Calculated properties

BEEF-vdW gives orthorhombic Si2CGe (Pmn2_1) (+1.2% [010] uniaxial strain) a density of states within about 0.2 eV of the Fermi level of 0.175 states/eV per atom.
r²SCAN gives ScSi2 (I41/amd) (on the lattice of YSi2) a density of states within about 0.2 eV of the Fermi level of 0.501 states/eV per atom, a Drude plasma energy (mean over directions) of 5.201 eV, a Drude plasma energy (in the basal plane) of 4.843 eV, a Drude plasma energy (along c) of 5.851 eV, a resistivity times mean free path, ρλ (mean over directions) of 11.95 10⁻¹⁶ Ω m² and a resistivity times mean free path, ρλ (in the basal plane) of 13.01 10⁻¹⁶ Ω m².
HISS+SOC gives tetragonal LaY2Sn (P4mm) a density of states within about 0.2 eV of the Fermi level of 0.579 states/eV per atom and a mean Fermi velocity of 3.853 10⁵ m/s.
r²SCAN predicts that trigonal Sn3Ge4C (P3m1) (at a pressure of 6 GPa) has a density of states within about 0.2 eV of the Fermi level of 0.135 states/eV per atom.
r²SCAN gives trigonal Ti6O (P-31m) (under biaxial strain of +1% in the (11-20) plane) a density of states within about 0.2 eV of the Fermi level of 0.718 states/eV per atom, an energy relative to the unstrained cell of 2.399 meV/atom and a mean in-plane stress, positive in tension of 2.362 GPa.
TM predicts that CrB-type NiB (-1.5% [010] uniaxial strain) has a density of states within about 0.2 eV of the Fermi level of 0.280 states/eV per atom, a mean Fermi velocity of 4.555 10⁵ m/s, an energy relative to the unstrained cell of 2.324 meV/atom and a uniaxial stress, positive in tension of -6.154 GPa.
PBEsol gives orthorhombic Ta3Mn (Cmmm) (at the lattice parameters of W3Mn) a density of states within about 0.2 eV of the Fermi level of 0.848 states/eV per atom and a mean Fermi velocity of 4.403 10⁵ m/s.
r²SCAN predicts that hexagonal V3Zn4 (P6/mmm) has a density of states within about 0.2 eV of the Fermi level of 0.619 states/eV per atom.
HSE06 gives rhombohedral Lu2SiSe (R-3m) a density of states within about 0.2 eV of the Fermi level of 0.133 states/eV per atom.
vdW-DF3-opt1 gives orthorhombic ordered Si0.5Ge0.125Sn0.375 (Pmm2) (ε_biax = +1.6% in the (010) plane, all other strains zero) a density of states within about 0.2 eV of the Fermi level of 0.044 states/eV per atom.
rVV10 gives rhombohedral BiSbAs2 (R3m) (-1% [1-100] uniaxial strain) a density of states within about 0.2 eV of the Fermi level of 0.178 states/eV per atom, an energy relative to the unstrained cell of 0.534 meV/atom and a uniaxial stress, positive in tension of -0.583 GPa.
LDA gives Mn4STe3 (R3m) (remark: not the ground state) a density of states within about 0.2 eV of the Fermi level of 0.648 states/eV per atom, a spin polarisation near the Fermi level of -64.34 % and a largest spin moment on one atom of 4.589 μB.
SCAN predicts that hexagonal ordered Ti2CGe0.5Sn0.5 (P-6m2) has a density of states within about 0.2 eV of the Fermi level of 0.396 states/eV per atom.
r2SCAN+SOC gives orthorhombic TaWMo (Amm2) a density of states within about 0.2 eV of the Fermi level of 0.432 states/eV per atom.
HSE06 predicts that rhombohedral BaRuPb2O6 (R-3) (at the lattice parameters of CaRuPb2O6) has a density of states within about 0.2 eV of the Fermi level of 0.180 states/eV per atom, a spin polarisation near the Fermi level of 100 % and a largest spin moment on one atom of 1.498 μB.
HSE06 predicts that CrB-type YGe (Cmcm) (under biaxial strain of +1.6% in the (001) plane) has a density of states within about 0.2 eV of the Fermi level of 0.384 states/eV per atom, a mean Fermi velocity of 5.782 10⁵ m/s, an energy relative to the unstrained cell of 6.862 meV/atom and a mean in-plane stress, positive in tension of 2.840 GPa.
LAK predicts that hexagonal IrRh (P-6m2) has a density of states within about 0.2 eV of the Fermi level of 1.506 states/eV per atom and a mean Fermi velocity of 4.035 10⁵ m/s.
rev-vdW-DF2 gives orthorhombic Mg2CdPt3Zn2 (Immm) a density of states within about 0.2 eV of the Fermi level of 0.267 states/eV per atom.
HSE06 predicts that tetragonal ZrMoN (P4/nmm) (+0.5% [110] uniaxial strain) has a density of states within about 0.2 eV of the Fermi level of 0.331 states/eV per atom.
HISS predicts that orthorhombic WTiRuNi (Pmmm) has a density of states within about 0.2 eV of the Fermi level of 0.632 states/eV per atom and a mean Fermi velocity of 5.341 10⁵ m/s.
LDA gives tetragonal CoPt2Cu (P4/mmm) a density of states within about 0.2 eV of the Fermi level of 0.778 states/eV per atom, a mean Fermi velocity of 4.119 10⁵ m/s, a spin polarisation near the Fermi level of -42.03 % and a largest spin moment on one atom of 1.889 μB.
HSE06 predicts that BaMg2PtAu (I4mm) has a density of states within about 0.2 eV of the Fermi level of 0.364 states/eV per atom.
LDA gives trigonal ordered CGe0.5Si0.5 (P3m1) a density of states within about 0.2 eV of the Fermi level of 0.203 states/eV per atom.
PBEsol gives cubic MnAl (Pm-3m) (under biaxial strain of -1.6% in the (110) plane) a density of states within about 0.2 eV of the Fermi level of 1.038 states/eV per atom, a mean Fermi velocity of 2.660 10⁵ m/s, a spin polarisation near the Fermi level of -83.38 %, a largest spin moment on one atom of 1.821 μB and a mean in-plane stress, positive in tension of -5.354 GPa. In experiments on unstrained MnAl (τ, P4/mmm), the ordered moment is 1.94 μB (for Mn).
LDA+U predicts that anti-ThCr2Si2-type Er2BiO2 has a density of states within about 0.2 eV of the Fermi level of 0.166 states/eV per atom, a spin polarisation near the Fermi level of -31.18 % and a largest spin moment on one atom of 2.930 μB.
LDA gives Ga2AlBSb4 (P3m1) a density of states within about 0.2 eV of the Fermi level of 0.046 states/eV per atom.
PBEsol predicts that orthorhombic Ca2PdNiZn (Imm2) has a density of states within about 0.2 eV of the Fermi level of 0.465 states/eV per atom, a shear modulus (Hill average) of 30.47 GPa, a Young's modulus (Hill average) of 79.71 GPa, a Poisson's ratio (Hill average) of 0.308, a longitudinal speed of sound in a polycrystal of 4.566 km/s and a transverse speed of sound in a polycrystal of 2.405 km/s.
r²SCAN gives orthorhombic IrCoGeSi (Pmn2_1) a density of states within about 0.2 eV of the Fermi level of 0.504 states/eV per atom.
r²SCAN predicts that rhombohedral Au2CuAg2Sn (R3m) has a density of states within about 0.2 eV of the Fermi level of 0.343 states/eV per atom.
OFR2 predicts that orthorhombic TiAgInSn (Pmmm) (at the lattice parameters of ZrAgInSn) has a density of states within about 0.2 eV of the Fermi level of 0.523 states/eV per atom and a mean Fermi velocity of 4.371 10⁵ m/s.
r2SCAN+rVV10 predicts that rhombohedral Ca2Pt3Au (R-3m) has a density of states within about 0.2 eV of the Fermi level of 0.561 states/eV per atom.
HSE06 predicts that cubic CaAg2La (Fm-3m) has a density of states within about 0.2 eV of the Fermi level of 0.749 states/eV per atom and a mean Fermi velocity of 4.973 10⁵ m/s.